r²SCAN+rVV10 run on fivefold site of ScF3(100), ligand transfer F* + Hacac → acac* + HF, which hands acac to a top Sc atom (originally bonded to 5 F), cell area 1.62 nm² finished: length of the new O-Sc bond in the product = 2.01 Å